ordered Hf₀.₅Zr₀.₅O₂ [Pc], S_O, polar orthorhombic phase, Hf and Zr in alternate (001) planes, charge -1, spin 1/2, on the O site with 1 Hf and 2 Zr at a mean 2.11 Å, about C1 symmetry, nucleus: Zr with 7 O at 2.09 to 2.22 Å, 3.19 Å from the atom with the most spin; PBEsol on HSE06 geometries (remark: not checked against measurements); quadrupole coupling eQVzz/h of ⁹¹Zr: 12.4 MHz
monoclinic O₂Zr [P2₁/c], vanadium incorporated on the Zr sublattice, charge 0, spin 1/2, about C1 symmetry, nucleus: Zr with 7 O at 2.04 to 2.29 Å, 3.15 Å from the atom with the most spin; DD-PBE0 on HSE06 geometries (remark: not checked against measurements); quadrupole coupling eQVzz/h of ⁹¹Zr: -23.6 MHz